{"compound": "reaction of HF with GeH(SiH₃)F–SiH₃ (model compound for SiGe) that cleaves the Ge–Si linkage in aqueous solution", "system": "3 additional explicit H₂O, etchant at 1 mol L⁻¹, associative reaction path", "method": "PBE0-D3(BJ)/SMD//B3LYP-D4", "remark": "this method missed its lab check; the change with temperature is unreliable; ωB97M-V's barriers for Ge and SiGe are far above those from measured etch rates", "log10 of the Eyring rate per bond in s⁻¹ (80 °C, 1 mol/L of etchant)": -11.2}
{"compound": "V_O in a-In-Zn-O (In:Zn = 1:5)", "system": "E_F at the CBM, referenced to ½O₂", "method": "HISS", "remark": "a learned potential made the glass; not checked against measurements", "standard deviation over samples of the formation energy at the most stable site (charge +2) [eV]": 0.26, "standard deviation over samples of the formation energy at the most stable site (charge 0) [eV]": 0.23}
{"compound": "α-In₂Se₃/α-In₂Se₃ bilayer (top layer fourfold side up, bottom layer fourfold side down) undergoing interlayer translation from AbBcA BaCcB to AbBcA CbAaC", "system": "layers pressed together at 4 GPa, registry given from bottom to top, anions as capital letters", "method": "HSE06-D3(BJ) on r²SCAN+rVV10 geometries", "remark": "not checked against measurements; a layer's own planes slip at some shifts, so it may keep its form only by symmetry", "change in the electrostatic potential step (vacuum above minus below) [mV]": -80.2, "switchable 2D polarization (half the magnitude of the change in the vertical dipole per area) [pC/m]": 0.355}
{"compound": "polycrystalline C11b MoSi2 interconnect line with a 0.5 nm nonconducting liner", "system": "trench twice as deep as wide, 295 K, diffuse (p = 0) walls, grain length equal to conductor width", "method": "r²SCAN + a Boltzmann-Landauer line model", "remark": "not checked against measurements; some of the line model's inputs missed their lab checks; the grain boundaries' resistance may depend on the cell; the grain boundaries' resistance may not be converged", "resistance per length (8 nm wide trench) [Ω/μm]": 47400, "resistance per length (10 nm wide trench) [Ω/μm]": 23000, "resistance per length (15 nm wide trench) [Ω/μm]": 6430, "resistance per length (20 nm wide trench) [Ω/μm]": 2660, "resistance per length (50 nm wide trench) [Ω/μm]": 178}
{"compound": "amorphous Y2O3", "system": "reaction Y-O + H2O → Y-OH + H-O of one molecule with one Y-O bond, at one 2.18 Å bond picked as typical, with the attacked Y bonded to 6 O, and the leaving O to 5 Y at angles of 85°, 103°, 118° and 150° to the bond", "method": "r²SCAN+rVV10", "remark": "a learned potential made the glass; the molecule falls apart with no barrier; the attacked bond doesn't fully break", "calculated gap of the cell at Γ (in the product) [eV]": 4.38}
{"compound": "H substituting for one Ti atom at a depth of 1.0 Å in Si-terminated C54 TiSi₂(111)", "system": "axes a < b < c, H sits at the side of the vacancy, whose formation is included", "method": "RPBE on rescaled rev-vdW-DF2 geometries", "remark": "the same calculation in rev-vdW-DF2 missed its lab check on pure metals; the clean surface is partly reconstructed", "substitution energy (H taken from gaseous ½ H2, Ti returned to solid Ti) [eV]": 2.42, "segregation energy (from the like site 4.7 Å deep, negative if this site is favored) [eV]": -1.48}
{"compound": "In2O3 (Ia-3) with Sn on 6.25% of the In sites (1.9×10²¹ cm⁻³)", "system": "periodic array of neutral dopants, site beside 6 O, at the undoped r2SCAN lattice, site symmetry -3, no spin-orbit coupling", "method": "HSE06 on r²SCAN geometries", "remark": "this method missed its lab check; another form is close in energy, and other methods may prefer it", "Fermi level above the valence band edge [eV]": 4.118, "rise of the absorption edge [eV]": 1.558, "optical effective mass of the electrons [m_e]": 0.428, "unscreened plasma energy [eV]": 2.48}
{"compound": "clean Si(001)-2×1", "system": "band of the bend of SiH bonded to three Si (2 modes per cell) at the reacting site after the step NH3(g) → NH2* + H* (at the two atoms of one dimer (bare Si and bare Si)), 2.4 nm² cell", "method": "rev-vdW-DF2", "remark": "not checked against measurements; the product may have lower forms", "infrared intensity (per cell, field normal to the surface) [km/mol]": 0.3}